monoclinic SbVO4 (#14), (001)-oriented surface, slab thickness = 10.3 Å by DFT-PBEsol (remark: not the ground state) → magnetization M 0.17 μ_B/atom
RhFe2Zr3, (110)-oriented film, roughly 9 Å in thickness, a {110} face of the cubic parent, outermost iron substituted with nickel by DFT-r2SCAN → magnetization M 0.13 μ_B/atom
hexagonal Sn2MnY6 (#189) by DFT-PBEsol → magnetization M 0.01 μ_B/atom
monoclinic VTi2Hf2Se10 (#12), 2D form, 2 monolayers by HSE06+D3(BJ) → magnetization M 0.11 μ_B/atom
HoSI (Pmmn), sheet, 1 layer by rVV10+SOC → magnetization M 1.29 μ_B/atom
tetragonal CuPt4Co3 (#123), (110)-oriented surface, slab thickness = 3.8 Å by optB88-vdW → magnetization M 0.97 μ_B/atom
tetragonal Ni2Pd5 (#139), (100)-oriented surface, slab thickness = 6.7 Å by DFT-r2SCAN → magnetization M 0.52 μ_B/atom
orthorhombic NiPdCo3 (#63) by MS-B86bl → magnetization M 1.26 μ_B/atom
hexagonal Fe6SiSn2 (#189) by DFT-PBEsol → magnetization M 1.38 μ_B/atom
orthorhombic FeSbO4 (iron antimonate) (#65) by PBEsol+U → magnetization M 0.84 μ_B/atom
orthorhombic NiCoRh4Mo2 (#46) by DFT-HSE06 → magnetization M 0.31 μ_B/atom
tetragonal NiPd2 (#139), (100)-oriented surface, slab thickness = 6.8 Å by DFT-r2SCAN → magnetization M 0.60 μ_B/atom
hexagonal Co5Ge3 (#193), (10-11)-oriented surface, slab thickness = 9.3 Å by DFT-PBEsol → magnetization M 0.52 μ_B/atom
rhombohedral GaFe6 (#166) by DFT (LDA) → magnetization M 2.04 μ_B/atom
monoclinic Rh6IrFe2 (#12), (001)-oriented surface, slab thickness = 6.4 Å by DFT (LDA) (remark: doubtful) → magnetization M 0.62 μ_B/atom
tetragonal Ni4Fe3Mn3 (#123), (110)-oriented surface, slab thickness = 5.2 Å by DFT-HSE06 → magnetization M 2.47 μ_B/atom